Calculations on tetragonal FeNi₄ (I4/m, #87) with PBEsol+SOC yield a magnetic moment per atom of 1.02 μ_B/atom. Experimentally, Ni0.8Fe0.2 (alloy, Fm-3m) has a saturation moment per atom of 1 μB.
With r2SCAN, we obtain for tetragonal Ta₃Nb₂Au(110) surface (P4/mmm, #123) (9.4 Å film) an electron work function of 4.59 eV.
Calculations on tetragonal Ru₂Ni₇PtPd₂ (I4mm, #107) with PBEsol yield a density of 11.74 g/cm³, a mean NN distance of 2.515 angstrom, a lattice parameter along the a axis of 3.676 angstrom, a lattice constant c of 21.36 angstrom, an average distance from Pt to its 12 nearest neighbors of 2.597 angstrom and an average distance from Ni to its 12 nearest neighbors of 2.558 angstrom.
Calculations on orthorhombic Mn₃Al₃SiGe₂ (Fmm2, #42) with HSE06 yield a calculated E_gap of 1.91 eV.